DFT results

r2SCAN gives Mo3B2 (P4/mbm) a lattice constant a of 6.012 Å and a lattice constant c of 3.156 Å. In experiments on Mo3B2 (P4/mbm), a = 6, c = 3.15 Å (U3Si2 type).

HSE06 gives N substituting for C (next to 3 Nb and 1 Si) in TaNb2SiC4 (P3m1) (1 in 16) a density of states within about 0.4 eV of the Fermi level of 0.322 states/eV per atom.

HSE06 predicts that a neutral C_i center in tetragonal GdPd2O4 (I41/a, tetragonal) (simulation box of 28 atoms) (remark: doubtful: the cells may be in different spin or electronic states, so their differences needn't come from the stated change) has a net spin moment of the cell of 26 μB.

HSE06 gives a neutral Pt-on-Pd antisite in a sheet of Pt3PdSe8 (48-atom cell, from the pure elements) a formation energy of -0.6 eV.

PBEsol gives a N_S center (next to 2 S) in monoclinic KTlS3 (Cc, monoclinic) (site fraction 1/18) a net spin moment of the cell of 1 μB and a largest spin moment on one atom of 0.343 μB.

PBEsol gives a (110) slab of tetragonal HgZnTe2 (I-42d, tetragonal) (6.7 Å thick film) a surface energy of 0.3 J/m².

PBEsol predicts that orthorhombic Nb6Mo2CoNi3Cu4 (Fmm2, orthorhombic) has a volume of 14 Å³ per atom.

PBEsol predicts that orthorhombic Al3PAs2 (Imm2, orthorhombic) has a mean electronic relative permittivity of 9.120 and a long-wavelength refractive index (mean over directions) of 3.020.

LDA gives a Sb_Rh center in L12 TiRh3 (site fraction 1/24) a density of states within about 0.4 eV of the Fermi level of 0.805 states/eV per atom.

HSE06 gives cubic Cr3PdN (Pm-3m, cubic) (remark: not the ground state; doubtful) a density of states within about 0.4 eV of the Fermi level of 0.607 states/eV per atom.

r2SCAN gives the (10-11) surface of Y2Ni2Se (R-3m) (13.4 Å film) a work function of 2.7 eV.

PET-OMAD-S (machine-learned potential) gives a neutral N vacancy (site 2 of 5) in Ga8N7P (Cm) (32-atom cell, from the pure elements) a formation energy of 2.4 eV.

r2SCAN gives a Sr_Ca center in orthorhombic CaCu2O3 (Pmmn, orthorhombic) (site fraction 1/8) a lattice constant a of 4.013 Å, a lattice constant b of 10.55 Å, a lattice constant c of 3.483 Å, a mean distance from the doped site to its 6 nearest neighbours of 2.530 Å and a change in volume per atom of 1.053 %.

PBEsol+D3(BJ) predicts that trigonal Rb4Al3InBi4H4 (P3m1, trigonal) (remark: doubtful: it includes the strain energy of another functional's geometry) has a formation energy of -0.3 eV per atom.

PBEsol predicts that a (110) slab of tetragonal Zr2CoNiSb2 (I-42d, tetragonal) (8.5 Å thick film) has a density of states within about 0.2 eV of the Fermi level of 0.552 states/eV per atom.

mBEEF predicts that a neutral v_Ba center in trigonal BaMgO2 (P3121, trigonal) (supercell size: 36 atoms, reference: pure elements) (remark: doubtful: it includes the strain energy of another functional's geometry) has a formation energy of 8.1 eV.